According to r2SCAN, ScGaO3 [P63/mmc] (-2.4% biaxial strain in the (11-20) plane) has a cell length a of 3.248 Å, a unit-cell edge length c of 11.47 Å, a density of 5.033 g/cm3, a mean nearest-neighbour (NN) spacing of 1.941 Å, a minimum distance from Ga to its nearest neighbors of 1.891 Å and a distance from gallium to the furthest atom in its first coordination sphere of 1.912 Å.

According to PET-OMAD-S (machine-learned potential), TaMoTe$_{4}$ [P2/m, monoclinic] (remark: doubtful: it includes the strain energy of another functional's geometry) has a heat of formation of -0.20 eV/atom.

At the PBEsol level, MnVAsSb [P3m1, trigonal] (pressure: 2 GPa) shows a volume change of -1.929 %.

At the PBE0@PBE level, Rb$_{5}$Cl$_{4}$I [P4/mmm, tetragonal] shows a calculated E$_{g}$^dir of 5.564 eV.